DFT results

non-polar orthorhombic (Pbcn) Hf0.5Zr0.5O2 with In on 12.5% of the cation sites and Nb on 12.5% of the cation sites, stress-free, one quasi-random Hf12Zr12In4Nb4O64 cell; r2SCAN+rVV10; average volume per cation: 36.57 Å^3
wurtzite-structure Ga0.75Sc0.25N with 16.7% of its cation sites occupied by B, cell relaxed to zero stress, single Ga28Sc12B8N48 SQS, lowest-energy polarization inversion path found with no imposed uniformity, 48 f.u.; r2SCAN+rVV10; saddle-point volume per cation site: 22.53 Å^3; transition-state c/a ratio: 1.553; calculated VBM–CBM gap (at the transition state): 2.7 eV
t-phase HfO2 (P42/nmc) with 6.25% Y (cation-site basis) and 1.56% compensating O vacancies (O-site basis), no applied stress, one SQS realization with cell contents Hf30Y2O63; r2SCAN+rVV10; average volume per cation: 33.10 Å^3
rock-salt Al0.67Sc0.33N doped with 12.5 at.% In (cation basis), no applied stress, one SQS realization with cell contents Al26Sc16In6N48; r2SCAN+rVV10; average volume per cation: 19.84 Å^3
HfO2 in the polar orthorhombic Pca2_1 phase, (111) film, -3% epitaxial strain; r2SCAN+rVV10; average volume per cation: 31.93 Å^3; average polar distortion amplitude per anion, measured from the fluorite positions: 0.304 Å; mean of the two in-plane normal stresses (positive in tension): -14.4 GPa
antipolar orthorhombic (Pbca) Hf0.5Zr0.5O2 with Si on 6.25% of the cation sites, clamped to the polar phase's (111) plane at -1% biaxial strain, in its own lowest orientation, one quasi-random Hf15Zr15Si2O64 cell; r2SCAN+rVV10; average volume per cation: 32.72 Å^3; mean of the two in-plane normal stresses (positive in tension): -1.4 GPa
tetragonal (P42/nmc) HfO2 with Mg on 3.12% of the cation sites and compensating vacancies on 1.56% of the O sites, clamped to the polar phase's (001) plane at 0% biaxial strain, in its own lowest orientation, one quasi-random Hf31MgO63 cell; r2SCAN+rVV10 (remark: the tetragonal cell is distorted, and is tetragonal only on average); average volume per cation: 33.22 Å^3; mean of the two in-plane normal stresses (positive in tension): 0.4 GPa
polar Pca2₁ Hf0.5Zr0.5O2 containing Y on 6.25% of cation sites together with compensating O-site vacancies on 1.56% of O sites, zero stress, single Hf15Zr15Y2O63 SQS, homogeneous polarization switching via Pbcm, O ions crossing the cation planes; r2SCAN+rVV10; saddle-point volume per cation site: 33.13 Å^3; calculated VBM–CBM gap (at the transition state): 3.8 eV
wurtzite-structure Ga0.75Sc0.25N with 8.33% of its cation sites occupied by Al, unstressed, one Ga32Sc12Al4N48 SQS, uniform polarity inversion across the flat-layer hexagonal state; r2SCAN+rVV10; saddle-point volume per cation site: 22.85 Å^3; transition-state c/a ratio: 1.329; calculated VBM–CBM gap (at the transition state): 2.1 eV
wurtzite-structure Al0.83Sc0.17N with 8.33% of its cation sites occupied by La, cell relaxed to zero stress, single Al36Sc8La4N48 SQS, lowest-energy polarization inversion path found with no imposed uniformity, 48 f.u.; r2SCAN+rVV10; saddle-point volume per cation site: 23.88 Å^3; transition-state c/a ratio: 1.593; calculated VBM–CBM gap (at the transition state): 2.7 eV
AlN in the flat-layer P6_3/mmc-type hexagonal structure (planarity imposed), with Mg on 8.33% and Ti on 8.33% of cation sites, no applied stress, one SQS realization with cell contents Al40Mg4Ti4N48; r2SCAN+rVV10; average volume per cation: 19.95 Å^3; c/a lattice parameter ratio: 1.252
polar Pca2₁ HfO2 containing Ba on 3.12% of cation sites together with compensating O-site vacancies on 1.56% of O sites, uniform switching with polar-spacer interchange, (111) film, ε_biax = 0%, one quasirandom Hf31BaO63 cell; r2SCAN+rVV10 (remark: another path to the same state is lower); saddle-point volume per cation site: 34.93 Å^3; calculated VBM–CBM gap (at the transition state): 4.6 eV
polar orthorhombic (Pca21) Hf0.5Zr0.5O2 with Lu on 12.5% of the cation sites and Ta on 12.5% of the cation sites, cell relaxed to zero stress, single Hf12Zr12Lu4Ta4O64 SQS, lowest-energy polarization inversion path found with no imposed uniformity, 32 f.u.; r2SCAN+rVV10; saddle-point volume per cation site: 33.89 Å^3; calculated VBM–CBM gap (at the transition state): 4.2 eV
polar Pca2₁ phase of ZrO2 with 6.25 cat.% Ti, (001) film under +3% biaxial strain, one quasirandom Zr30Ti2O64 supercell, lowest of the unconstrained polarization-reversal paths found, 32 f.u. reversed; r2SCAN+rVV10; saddle-point volume per cation site: 35.20 Å^3; calculated VBM–CBM gap (at the transition state): 3.5 eV
wurtzite GaN alloyed with Sc at 41.7% of cation sites, where Sc-containing and Sc-free basal cation planes alternate, stress-free Ga28Sc20N48 supercell, lowest-barrier unconstrained polarization reversal pathway found in 48 f.u.; r2SCAN+rVV10; saddle-point volume per cation site: 25.56 Å^3; transition-state c/a ratio: 1.594; calculated VBM–CBM gap (at the transition state): 2.4 eV
polar o-ZrO2 co-doped with cation-site Y (12.5%) and anion-site F (6.25%), stress-free, one SQS (Zr28Y4O60F4), homogeneous switching, polar layers become spacers and spacers become polar; r2SCAN+rVV10; saddle-point volume per cation site: 34.92 Å^3; calculated VBM–CBM gap (at the transition state): 4.4 eV
charge-compensated La/Y co-doped polar orthorhombic Hf0.5Zr0.5O2 (Pca2_1) with La on 6.25% and Y on 6.25% of cation sites and vacancies on 3.12% of O sites, no applied stress, one SQS realization with cell contents Hf14Zr14La2Y2O62; r2SCAN+rVV10; average volume per cation: 34.59 Å^3; average polar distortion amplitude per anion, measured from the fluorite positions: 0.232 Å
polar o-phase of Hf0.5Zr0.5O2 (space group Pca2_1) doped with W at 6.25% of cation sites and charge-balanced by vacancies on 3.12% of cation sites, no applied stress, one SQS realization with cell contents Zr15Hf14W2O64; r2SCAN+rVV10; average volume per cation: 33.29 Å^3; average polar distortion amplitude per anion, measured from the fluorite positions: 0.299 Å
antipolar orthorhombic (Pbca) Hf0.5Zr0.5O2 with S on 3.12% of the anion sites, no applied stress, one SQS realization with cell contents Hf16Zr16O62S2; r2SCAN+rVV10; average volume per cation: 33.87 Å^3
polar orthorhombic (Pca21) HfO2 with La on 6.25% of the cation sites and Nb on 6.25% of the cation sites, zero stress, single Hf28La2Nb2O64 SQS, homogeneous polarization switching via Pbcm, O ions crossing the cation planes; r2SCAN+rVV10; saddle-point volume per cation site: 33.06 Å^3; calculated VBM–CBM gap (at the transition state): 3.6 eV
wurtzite Al0.83Sc0.17N with Lu on 2.08% of the cation sites, stress-free, one quasi-random Al39Sc8LuN48 cell, lowest unconstrained path found for polarization reversal in 48 formula units; r2SCAN+rVV10; saddle-point volume per cation site: 22.45 Å^3; transition-state c/a ratio: 1.573; calculated VBM–CBM gap (at the transition state): 3.8 eV
polar orthorhombic (Pca21) Hf0.5Zr0.5O2 with Ni on 6.25% of the cation sites and compensating vacancies on 3.12% of the O sites, stress-free, one quasi-random Hf15Zr15Ni2O62 cell, uniform polarization reversal through the tetragonal structure; r2SCAN+rVV10 (remark: the tetragonal structure is distorted); saddle-point volume per cation site: 33.47 Å^3; calculated VBM–CBM gap (at the transition state): 2.5 eV
Hf0.5Zr0.5O2 in the polar orthorhombic Pca2_1 phase, uniform switching with polar-spacer interchange, (001) film, ε_biax = -1%, one quasirandom Hf16Zr16O64 cell; r2SCAN+rVV10; saddle-point volume per cation site: 33.10 Å^3; calculated VBM–CBM gap (at the transition state): 4.9 eV
rock salt Al0.75Sc0.25N with compensating vacancies on 4.17% of the cation sites and compensating vacancies on 4.17% of the N sites, no applied stress, one SQS realization with cell contents Al34Sc12N46; r2SCAN+rVV10; average volume per cation: 18.32 Å^3